Simulation summary

Calculations on a (0001) film of Sc4Pd2Ag (about 15 Å thick (on the ordered crystal's own axes), with Lu for the outermost Sc) with GGA-PBEsol yield an electron work function of 2.7 eV.

With r²SCAN, we obtain for the (110) facet of CoMn3 [Fm-3m] (4.0 Å thick film) an electron work function of 4.0 eV.

With MS-PBEl, we obtain for the (001) facet of Rh2Ru [I4/mmm] (22.7 Å thick film) an electron work function of 4.7 eV.

Calculations on the (001) surface of Ta2WC3 [I4/mmm] (19.8 Å film) with r²SCAN+rVV10+SOC yield an electron work function of 3.9 eV.

With GGA-PBEsol, we obtain for the (100) facet of GaIn2Zr [I4/mmm] (8.2 Å thick film) an electron work function of 4.3 eV.

Calculations on the (11-20) facet of MoV6 [R-3] (5.6 Å thick film) with vdW-DF-cx yield an electron work function of 4.3 eV.

With HSE06, we obtain for the (110) facet of Ag3Ga2Sr [C2/m] (8.2 Å thick film) an electron work function of 3.2 eV.

With r²SCAN+rVV10, we obtain for the (001) facet of N5Zr4 [C2/m] (13.6 Å thick film) an electron work function of 3.4 eV.

Calculations on the (101) surface of Y5Sn3 [I4/mcm] (8.1 Å film) with GGA-PBEsol yield an electron work function of 3.4 eV.

Calculations on a slab model of the (100) surface of NSc3Si (film thickness ~9 Å, plane indexed on the ordered lattice, Ga replacing the outermost Sc atoms) with MS0 yield an electron work function of 4.0 eV.

With HISS, we obtain for the (001) facet of Ga6Mg5Zn [Immm] (12.7 Å thick film) (remark: doubtful) an electron work function of 3.9 eV.

Calculations on I on the Se site (I(Se)) in a sheet of vanadium(IV) selenide (4.17% I substitution) with HLE16 (remark: doubtful) yield an electron work function of 6.8 eV.

With r²SCAN, we obtain for the (100) facet of Ag3MnSe4 [I-42m] (14.6 Å thick film) an electron work function of 5.8 eV.

With GGA-PBEsol, we obtain for the (100) facet of C4HfZr5 [C2/m] (20.8 Å thick film) an electron work function of 3.2 eV.

Calculations on a (110) film of GaSnBi (about 12 Å thick, with Zn for the outermost Ga) with GGA-PBEsol yield an electron work function of 4.2 eV.

Calculations on the (101) surface of Hf5NbFe4 [P4/mmm] (9.2 Å film) with r²SCAN (remark: doubtful) yield an electron work function of 4.0 eV.